At the r2SCAN level, iron gallium telluride (Fe<sub>4</sub>GaTe) in P-62m shows a magnetic moment per atom of 1.74 μB/atom.
According to PBEsol, lanthanum beryllium silicide (La<sub>2</sub>Be<sub>30</sub>Si<sub>3</sub>) in P-6 has a bulk elastic modulus of 109 GPa.
At the r2SCAN+rVV10 level, SiB<sub>4</sub>CP<sub>4</sub> in Cm shows a shear modulus G of 179 GPa and a modulus of elasticity in tension of 403 GPa.
At the r2SCAN level, the (10-10) surface of Zr30In5BBi18 in P-31m shows a surface energy per unit area of 0.96 J/m2.
According to r2SCAN+U+rVV10, cobalt chromium oxide (CoCrO<sub>4</sub>) in R-3 has a layer exfoliation energy of 11.8 meV/Å^2.
According to r2SCAN+rVV10, RbCsC<sub>2</sub>O<sub>4</sub>(102) surface in P2<sub>1</sub>/c has a surface energy per unit area of 0.35 J/m2.
According to r2SCAN, the (310) facet of sodium copper manganese oxide (NaCu<sub>3</sub>Mn<sub>4</sub>O<sub>12</sub>) in Im-3 has a surface energy per unit area of 1.38 J/m2.
At the r2SCAN+rVV10, against HSE06's band edges level, a hydrogen interstitial defect (H<sub>i</sub>) in Ag<sub>2</sub>BaSiSe<sub>4</sub> in I222 shows a donor transition level below the conduction band minimum of 1.16 eV, an acceptor level above the VBM of 0.06 eV, a min(E<sub>T</sub> − E<sub>V</sub>, E<sub>C</sub> − E<sub>T</sub>) for the deepest defect level of 0.06 eV and a H⁺ interstitial formation energy at the valence band edge of 1.81 eV.
According to r2SCAN+rVV10, sodium hafnium gallium nitride (Na<sub>2</sub>Hf<sub>6</sub>Ga<sub>3</sub>N<sub>4</sub>) in P3m1 (remark: the magnetic order is undecided) has a largest atomic magnetic moment of 0.11 Bohr magnetons, a magnetic polarization J of 0.04 T and a Fermi-level spin polarization magnitude of 8 %.
At the G₀W₀@r2SCAN (with r2SCAN's spin-orbit coupling added) level, orthorhombic LaInO3 in Pnma shows a theoretical minimum direct band gap (G0W0+SOC) of 4.70 eV and a theoretical energy difference between the lowest direct and fundamental quasiparticle gaps (G₀W₀ including spin–orbit coupling) of 0.00 eV.
At the r2SCAN+rVV10 level, thallium gallium iodide (TlGaI<sub>4</sub>) in P2<sub>1</sub>/c shows a ρ of 5.31 g/cm³, a decomposition energy (negative if stable) of -46 meV atom⁻¹ and an atomisation energy per atom of 2.52 eV atom⁻¹.
At the r2SCAN+U level, CuGe<sub>7</sub>V<sub>16</sub>O<sub>48</sub> in P-1 shows a V/N of 10.4 Å³/atom.
At the r2SCAN level, AlZnAsTe in Pmn2<sub>1</sub> shows a formation enthalpy of -0.55 eV atom⁻¹.
According to r2SCAN, Cu<sub>2</sub>Li<sub>2</sub>SiTe<sub>4</sub> in Pnma has a V/N of 24.9 Å³/atom.
At the r2SCAN level, GaBaKTeO<sub>6</sub> in F-43m shows a formation enthalpy of -1.94 eV atom⁻¹.
According to r2SCAN, K2CdH4 in Pnma has a self-trapping energy of the hole polaron of 0.84 eV and a hole polaron level above the VBM of 2.24 eV.